Calculations on Rb2CuAuI2Br4 (space group Fmmm) with r2SCAN (remark: doubtful: the cell and its end members may not have kept one structure) yield an energy of mixing from Rb2CuAuI6 and Rb2CuAuBr6 in the I4/mmm structure of -3.098 meV/atom.